Simulation summary

When Y2Te3 (Fddd) is calculated with evGW0@PBEsol, the calculated maximum gap around the Fermi energy is 1.323 eV and the calculated energy gap between occupied and unoccupied states is 1.323 eV. When a Ta_{Cu} center in chalcopyrite copper aluminium diselenide (substituted fraction x = 1/8) is calculated with hybrid DFT (HSE06), the calculated maximum gap around the Fermi energy is 0.826 eV, the calculated energy gap between occupied and unoccupied states is 0.000 eV, the net μ_spin per cell is 3.999 Bohr magnetons and the largest single-site spin moment (m_max) is 1.928 Bohr magnetons. Experimentally, undoped CuAlSe2 (chalcopyrite, I-42d) has a band gap of 2.7 eV (298 K). We ran DD-PBE0 on Pb4Cd3S5Te2 (P1) and found that its calculated maximum gap around the Fermi energy is 0.913 eV and its calculated energy gap between occupied and unoccupied states is 0.913 eV. We ran hybrid DFT (HSE06) on Na substituting for Sr in SrSc2TiO6 (Pmn21) (1 in 4) and found that its calculated maximum gap around the Fermi energy is 3.068 eV, its calculated energy gap between occupied and unoccupied states is 1.817 eV, its net μ_spin per cell is 1 Bohr magnetons and its largest single-site spin moment (m_max) is 0.731 Bohr magnetons. We ran hybrid DFT (HSE06) on a Te_{Cl} center (4-fold site) in potassium magnesium trichloride (KMgCl₃) (P4/mbm) (substituted fraction x = 1/24) and found that its calculated maximum gap around the Fermi energy is 2.484 eV, its calculated energy gap between occupied and unoccupied states is 1.470 eV, its net μ_spin per cell is 1 Bohr magnetons and its largest single-site spin moment (m_max) is 0.537 Bohr magnetons. We ran DD-r2SCANH on a V_{Se}⁰ center in Ga₂HgSe₂Te₂ (C2) (35-atom simulation cell) and found that its calculated maximum gap around the Fermi energy is 1.789 eV and its calculated energy gap between occupied and unoccupied states is 1.789 eV. When an As_{S} center (site 2 of 3) in Sn₂HfS₃Se₃ (P3m1) (substituted fraction x = 1/12) is calculated with rMS-RPBEl (remark: doubtful: the moment doesn't fit the electron count, so bands are partly filled on this k-mesh), the calculated maximum gap around the Fermi energy is 0.624 eV and the calculated energy gap between occupied and unoccupied states is 0.000 eV. When AlGa₇N₆P₂ (Cm) is calculated with B3PW91, the calculated maximum gap around the Fermi energy is 1.211 eV and the calculated energy gap between occupied and unoccupied states is 1.211 eV. When a Se_{Cl} center in Rb₂GeCl₄Br₂ (I4/mmm) (substituted fraction x = 1/16) is calculated with DD-r2SCANH, the calculated maximum gap around the Fermi energy is 3.425 eV, the calculated energy gap between occupied and unoccupied states is 3.425 eV, the net μ_spin per cell is 1 Bohr magnetons and the largest single-site spin moment (m_max) is 0.545 Bohr magnetons. When SiO2 (Cmc21) is calculated with r2SCANh, the calculated maximum gap around the Fermi energy is 7.141 eV and the calculated energy gap between occupied and unoccupied states is 7.141 eV. In experiments on SiO2 (phase not stated), the band gap is 9.0 eV (300 K). We ran hybrid DFT (HSE06) on a V_{Sb}⁰ center in AgKCsSb (P2₁/m) (32-atom simulation cell) and found that its calculated maximum gap around the Fermi energy is 0.899 eV and its largest single-site spin moment (m_max) is 0.025 Bohr magnetons. We ran hybrid DFT (HSE06) on MnMg₂O₃ (C2/m) and found that its calculated maximum gap around the Fermi energy is 4.019 eV, its calculated energy gap between occupied and unoccupied states is 4.019 eV and its largest single-site spin moment (m_max) is 4.413 Bohr magnetons. When a Mn_{Ta} center in tantalum(V) oxide (Ta₂O₅) (Cmmm) (substituted fraction x = 1/12) is calculated with r2SCANh, the calculated maximum gap around the Fermi energy is 1.521 eV, the calculated energy gap between occupied and unoccupied states is 0.307 eV, the net μ_spin per cell is 2 Bohr magnetons and the largest single-site spin moment (m_max) is 2.731 Bohr magnetons. As measured, undoped Ta2O5 (phase not stated) has a band gap of 3.9 eV. When ZnLu₂O₄ (C2/m) is calculated with DFT (r2SCAN), the calculated maximum gap around the Fermi energy is 3.266 eV and the calculated energy gap between occupied and unoccupied states is 3.266 eV. When a Zr_{Mg} center in beta-dimagnesium silicide (6.25% Zr-doped) is calculated with DD-PBE0 (remark: doubtful: the moment doesn't fit the electron count, so bands are partly filled on this k-mesh), the calculated maximum gap around the Fermi energy is 0.343 eV, the calculated energy gap between occupied and unoccupied states is 0.000 eV, the net μ_spin per cell is 0.749 Bohr magnetons and the largest single-site spin moment (m_max) is 0.274 Bohr magnetons. Experimentally, undoped Mg2Si (antifluorite, Fm-3m) has a band gap of 0.77 eV (0 K, indirect). When a Se_{Ni}⁰ center (next to 2 S and 4 Se) in a sheet of Ni₂Se₃S (36-atom simulation cell) is calculated with hybrid DFT (HSE06), the calculated maximum gap around the Fermi energy is 0.577 eV and the calculated energy gap between occupied and unoccupied states is 0.577 eV. When a Se_{S} center in indium sulphide (In₂S₃) (R-3c) (substituted fraction x = 1/24) is calculated with hybrid DFT (HSE06), the calculated maximum gap around the Fermi energy is 1.355 eV and the calculated energy gap between occupied and unoccupied states is 1.355 eV. Measurements on undoped In2S3 (I41/amd) find a band gap of 1.96 eV. When a V_{S}⁰ center in Zn₄STe₃ (R3m) (32-atom simulation cell) is calculated with hybrid DFT (HSE06), the calculated maximum gap around the Fermi energy is 1.951 eV and the calculated energy gap between occupied and unoccupied states is 1.951 eV. When HfGe₃O₈ (P2/m) is calculated with WC, the calculated maximum gap around the Fermi energy is 1.561 eV and the calculated energy gap between occupied and unoccupied states is 1.561 eV. We ran r2SCAN+D4 on LaK₂RbI₆ (R3) and found that its calculated maximum gap around the Fermi energy is 3.710 eV and its calculated energy gap between occupied and unoccupied states is 3.710 eV. When Te substituting for Se (next to 2 Pb and 3 Sn) in PbSnSSe (Cm) (1 in 6) is calculated with GW (G₀W₀@r2SCAN), the calculated maximum gap around the Fermi energy is 1.008 eV and the calculated energy gap between occupied and unoccupied states is 1.008 eV. We ran hybrid DFT (HSE06) on an I_{S} center (site 1 of 6) in In₂Na₂SiS₆ (Cc) (substituted fraction x = 1/24) and found that its calculated maximum gap around the Fermi energy is 2.164 eV, its calculated energy gap between occupied and unoccupied states is 0.765 eV, its net μ_spin per cell is 1 Bohr magnetons and its largest single-site spin moment (m_max) is 0.255 Bohr magnetons. In the lab, undoped In2Na2SiS6 (monoclinic, Cc) shows a band gap of 3.27 eV. When a Br_{S}⁰ center in TaRbSBr₄ (C2) (28-atom simulation cell) is calculated with HSE06+D3(BJ), the calculated maximum gap around the Fermi energy is 1.596 eV, the calculated energy gap between occupied and unoccupied states is 1.037 eV, the net μ_spin per cell is 1 Bohr magnetons and the largest single-site spin moment (m_max) is 0.486 Bohr magnetons. When Cl substituting for Te in tetradymite-type Bi2Te2Se (R-3m) (1 in 14) is calculated with HSE06+D3(BJ), the calculated maximum gap around the Fermi energy is 0.683 eV and the calculated energy gap between occupied and unoccupied states is 0.000 eV. As measured, undoped Bi2Te2Se (R-3m) has a band gap of 0.3 eV. We ran r2SCAN+rVV10 on a Pb_{Cd} center in cadmium carbodiimide (CdCN₂) (R-3m) (substituted fraction x = 1/13) and found that its calculated maximum gap around the Fermi energy is 2.878 eV and its calculated energy gap between occupied and unoccupied states is 2.878 eV. We ran DD-r2SCANH on a N_{O} center (site 2 of 3) in SnHf₂Pb₃O₉ (P3m1) (substituted fraction x = 1/18) (remark: doubtful) and found that its calculated maximum gap around the Fermi energy is 1.604 eV. We ran HSEsol on a Nb_{Mg} center in rock-salt magnesia (3.7% Nb-doped) and found that its calculated maximum gap around the Fermi energy is 4.224 eV, its calculated energy gap between occupied and unoccupied states is 1.955 eV, its net μ_spin per cell is 3 Bohr magnetons and its largest single-site spin moment (m_max) is 1.668 Bohr magnetons. In the lab, undoped MgO (magnesia, Fm-3m) shows a band gap of 7.8 eV. When an Y_{Lu} center in M-type lutetium orthotantalate (substituted fraction x = 1/4) is calculated with hybrid DFT (HSE06), the calculated maximum gap around the Fermi energy is 5.744 eV and the calculated energy gap between occupied and unoccupied states is 5.744 eV. When an I_{S} center (site 1 of 3) in CdPb₅S₃Se₃ (Pmm2) (substituted fraction x = 1/6) is calculated with hybrid DFT (HSE06), the calculated maximum gap around the Fermi energy is 0.912 eV and the calculated energy gap between occupied and unoccupied states is 0.000 eV. We ran hybrid DFT (HSE06) on a V_{Al}⁰ center (next to 3 As and 1 P) in Al₂PAs (Pca2₁) (32-atom simulation cell) and found that its calculated maximum gap around the Fermi energy is 0.625 eV and its calculated energy gap between occupied and unoccupied states is 0.000 eV. We ran HSE03 on a Cu_{Li} center in rhombohedral LN (R3c) (substituted fraction x = 1/8) and found that its calculated maximum gap around the Fermi energy is 2.728 eV and its calculated energy gap between occupied and unoccupied states is 2.728 eV. In experiments on undoped LiNbO3 (trigonal, R3c), the band gap is 4.2 eV (single crystal). We ran RS-DDH on a Mg_{Zn} center in ZnLaPO (R-3m) (substituted fraction x = 1/8) and found that its calculated maximum gap around the Fermi energy is 2.088 eV and its calculated energy gap between occupied and unoccupied states is 2.088 eV. In the lab, undoped ZnLaPO (phase not stated) shows an optical gap of 1.7 eV (direct allowed; weak absorption tail below 3 eV, assigned with bulk data and calculations, optical absorption).